First-principles data

- 2H-AlN, complex of a Mg-for-Al substitution and a missing N atom (Mg_Al–v_N), charge +1, spin 1/2, about Cs symmetry, nucleus: Al with 4 N at 1.84 to 1.90 Å, 3.16 Å from the atom with the most spin: HSE06 quadrupole coupling eQVzz/h of ²⁷Al -4.39 MHz, field-gradient asymmetry η 0.53, net spin on the atom (in its Voronoi cell) 0.004 electrons, net s spin on the atom (in its PAW sphere) 0.001 electrons, net p spin on the atom (in its PAW sphere) -0.001 electrons
- α-cristobalite SiO2(101) with 4.9 single silanols per nm², Cu atom (in C5H7CuO2; bonded to 2 O, and to O of the surface) of the adsorbed product of the step O-H* + Cu(acac)2 → O-Cu(acac)* + Hacac, coverage 0.61 per nm²: r2SCAN on r2SCAN+rVV10 geometries (remark: the product may have lower forms) Bader charge of Cu (ground state) 1.17 e, local spin moment of Cu (ground state) 0.63 μB
- SnO2(110) (rutile, fluorinated, F coverage 9.3 nm⁻²), ligand transfer F* + AlCl2(CH3) → Cl* + AlFCl(CH3), which hands Cl to a top Sn atom (originally bonded to 5 O and 1 F), 1.29 nm² cell: transition-state theory on rev-vdW-DF2//r2SCAN+rVV10 (remark: r2SCAN+rVV10 missed its lab check on barriers; a lower path may exist; sensitive to the slab's thickness; the products lie above the transition state) log10 of the rate constant of crossing the barrier in s⁻¹ (from the adsorbed state, 150 °C) 10.8, log10 of the rate constant of crossing the barrier in s⁻¹ (from the adsorbed state, 250 °C) 11.1, log10 of the rate constant of crossing the barrier in s⁻¹ (from the adsorbed state, 350 °C) 11.2
- CuAl2 in I4/mcm, tetragonal, suspended (100)-oriented film, 1.1 nm in thickness,, 11 atomic layers, both faces Al-terminated and cut 1.09 Å above the next Al layer, with 3.5 O atoms/nm² adsorbed in an ordered layer on the top face: r2SCAN (remark: partly reconstructed from the ideal cut) height of O above the film's highest atom -0.35 Å, shortest distance from adsorbed O to Al 1.83 Å